When LaZnSiSb (P-3m1) is calculated with r2SCAN+rVV10, the calculated E_gap is 0.00 eV.
Experimentally, Cd3P2 (P42/nmc) has a band gap of 0.55 eV (bulk). We ran DFT-HSE06 on Cd3P2 (R-3, No. 148) and found that its calculated E_gap is 0.38 eV.